Computed values

NiSi (nickel monosilicide) (Pnma), MnP-type (b shortest, c longest axis), in volumetric tension by DFT (r2SCAN) (remark: past the first instability in r2SCAN) → Ni–Ni distance for the most elongated neighbor pair under 8% average linear strain 3.123 Å, Ni–Ni distance for the most elongated neighbor pair under 10% average linear strain 3.299 Å, Ni–Ni distance for the most elongated neighbor pair under 12% average linear strain 3.860 Å